DFT results

Formula & Space group & Case & Functional & Result \\
\hline
CaFeOSe & Pnma & (001) surface, terminated by Ca over Se, from the bulk band edges & HSE06 & ionization potential 4.60 eV \\
YAl₇N₈ & Cm & Al_Y + Y_Al antisite pair, charge: 0 & r²SCAN & energy required to interchange two atoms on nearby lattice sites -1.86 eV \\
cubic CaTiO₃ & Pm3̄m & (210) surface, terminated by TiO₂ over CaO, from the bulk band edges & HSE06 & electron affinity 3.23 eV \\
In₂AlP₃ & I4̄m2 & - & r²SCAN & nearest-neighbour Al–P distance 2.40 Å; nearest-neighbour In–P distance 2.54 Å \\